1. MoV₆ [R3̄], +1.5% (0001) biaxial strain: PBEsol (remark: without LO-TO splitting) highest zone-center phonon frequency 251 cm-1